Simulation summary

Crystal  Case  Method  Remark  Most-stable-site segregation energy, bulk CuAl<sub>2</sub> same-site reference, negative when bound [eV]
θ-CuAl<sub>2</sub> (101)[010] symmetric tilt grain boundary with S replacing Cu  areal solute density 1.08 atoms/nm²  DFT-PBEsol  not checked against measurements; a lower structure of the clean boundary exists  -0.60